Computed values

At the LAK on r²SCAN geometries level, an O atom (bonded to 2 Ga and 1 Zn; 2.50 Å from the defect) at interstitial H (charge +1; as a hydroxyl; nearest metals In at 2.5 Å, Zn at 2.6 Å, Zn at 2.8 Å, Ga at 2.9 Å and Zn at 3.2 Å) in amorphous InGaZnO4 of low density (5.53 g/cm³) (remark: such values missed their lab check; a learned potential made the glass) shows a ¹⁷O C_Q of 4.40 MHz.
At the rev-vdW-DF2//PBE0-D3(BJ) level, the gas-phase reaction Ir(acac)(cod) → Ir(acac) + cod (acac: acetylacetonate, cod: 1,5-cyclooctadiene) (remark: not checked against measurements) shows a molar reaction enthalpy at 298 K of 469.0 kJ mol⁻¹.
According to PBE0-D3(BJ)/SMD//B3LYP-D4 with no outer waters, the reaction [Fe(H2O)6]³⁺ + CN⁻ ⇌ [Fe(CN)(H2O)5]²⁺ + H2O in aqueous solution (ligand, in any protonation state: cyanide) (remark: the same calculation in ωB97M-V/SMD missed its lab check; the method's mean absolute error on like measurements is 8.8 log units) has a log stability constant (log₁₀ K) at 25 °C of 14.3.
At the PBE0-D3(BJ)//ωB97X-D3(BJ) level, the gas-phase reaction Hf(CH3O)(MeCp)2(CH3) + cyclo[CH2SiH2CH2SiH2] → Hf(CH2SiH2CH2SiH2CH3)(CH3O)(MeCp)2 (second reactant: a molecular model of a carbosilane ring of two Si; surface modeled: a low-k organosilicate) (remark: not checked against measurements; another of the model's groups binds in the highest saddle, which may lie too low) shows a singlet TS enthalpy relative to isolated reactants (T = 298 K) of 166.0 kJ mol⁻¹.
At the rev-vdW-DF2 level, the bond scission of adsorbed CH3NC(CH2)O that gives CH3NC(CH)O* and H* on ruthenium (10-11) (remark: not checked against measurements) shows a ΔrE for separately adsorbed species of -0.14 eV.
At the ωB97M-V/C-PCM//B3LYP-D4 level, the aqueous cleavage of the Si-N bond of Si(NH2)2(OH)-NH2 (a cluster model of silicon nitride) by HF (3 further explicit waters, etchant at 1 mol/L, associative path) (remark: this method missed its lab check; the change with temperature is unreliable; ωB97M-V's Si-N barriers are far below those from measured etch rates) shows a common logarithm of the transition-state theory (TST) rate per bond per second in 1 molar etchant at 80 °C of 8.4.
At the transition-state theory on optB88-vdW//r²SCAN+rVV10 level, the reaction [C2H3O2]* + Ta(NMe2)5 → NMe2* + [C2H3O2]Ta(NMe2)4* (Ta(NMe2)5 = pentakis(dimethylamido)tantalum) at a full inhibitor layer of acetic acid (bound by AcOH → C2H3O2* + ½ H2; 6.7 per nm²), less one molecule per cell, on bare Cu(111) surface (1.48 nm² periodic slab, gas held at 10 Pa) (remark: not checked against measurements; a surface atom is drawn up, over an unknown barrier; from a constrained structure, not a true saddle; the constraint may raise the top; with estimated vibrations) shows a log10 of the rate constant from the adsorbed state in s⁻¹ at 250 °C of 0.2.
At the r2SCAN meta-GGA level, an O atom (bonded to 1 In and 3 Zn; 3.05 Å from the defect) at an O vacancy holding one H (charge +1; as H on metal; the missing O was bonded to 1 In and 3 Zn; nearest metals Zn at 1.7 Å, In at 2.2 Å, Zn at 2.4 Å, Zn at 2.5 Å and In at 3.3 Å) in amorphous indium-zinc oxide (1:1 In:Zn) (remark: not checked against measurements; a learned potential made the glass; without the cell's charged background, about 0.2 eV higher per unit of positive charge; with the core hole its sign may differ) shows an initial-state ΔBE(O 1s) vs. the O mean in the defect-free film of 0.11 eV and an O 1s BE shift (initial state only, same atom, defective minus pristine) of 0.07 eV.